With HSE06 hybrid DFT, we obtain for MgSc₂Au (space group Fm3̄m) a volume per atom of 20.6 Å^3/atom.
Calculations on CaMg₂Sb₂ (space group P3̄m1) (at 4 GPa) with GW (G0W0 from PBE) yield a computed energy gap of 1.29 eV.
Calculations on WCoPt (space group Imm2) (+2% [010] uniaxial strain, lateral dimensions fixed) with PET-OMat-S (machine-learned potential) yield an E_strain of 5.454 meV/atom and a uniaxial stress (tension positive) of 6.223 GPa.
Calculations on V₂MoAu (space group P4/mmm) (cell parameters taken from Ti₂MoAu) with PET-MAD-S 1.6 (machine-learned potential) yield a softest optical mode frequency at q = 0 (negative if unstable) of 91.94 cm⁻¹.
Calculations on Ba2As2O7 (space group Imma) with DFT (PBEsol) yield a polycrystalline shear wave velocity of 3.498 km s⁻¹ and an elastic-constant Debye temperature TD of 492.1 K.
With DFT (PBEsol), we obtain for rock salt strontium monoxide (space group Fm3̄m) (uniaxial strain ε = +0.75% along [001]) an E_strain of 0.443 meV/atom and a uniaxial stress (tension positive) of 1.173 GPa.
Calculations on SrMgCu₂Si₂ (space group P3̄m1) with HSE06 hybrid DFT yield a softest optical mode frequency at q = 0 (negative if unstable) of 95.47 cm⁻¹.
With DFT (PBEsol), we obtain for LaAgPdAu (space group Pmmm) a volume per atom of 20.3 Å^3/atom.
With HSE12s, we obtain for LaZrCo₂ (space group P4/mmm) a softest optical mode frequency at q = 0 (negative if unstable) of 76.22 cm⁻¹.
With N12, we obtain for Li₂BaSrAs₂ (space group P3̄m1) a volume per atom of 24.6 Å^3/atom.
With r2SCAN meta-GGA, we obtain for Na₂GeMoN₄ (space group I4̄) (uniaxial strain ε = -0.8% along [001]) a volume per atom of 14.1 Å^3/atom.
With DFT (PBEsol), we obtain for Ga₃AlP₂Sb₂ (space group R3m) (uniaxial strain ε = +2.4% along [112̄0]) a volume per atom of 24.6 Å^3/atom.
With r2SCAN meta-GGA, we obtain for Ba2NaIn (space group Fm-3m) a formation energy from the elements of -0.29 eV atom⁻¹.
With DFT (PBEsol), we obtain for Cs4AgAuPAs (space group Cm) a compression modulus of 19 GPa.
With DD-PBE0, we obtain for Se₄O₉ (space group R3̄) (biaxial ε∥ = -1%, (0001) plane) a computed energy gap of 3.15 eV.
Calculations on D022-TiGa₃ (space group I4/mmm) with DFT (PBEsol) yield a formation energy from the elements of -0.44 eV atom⁻¹.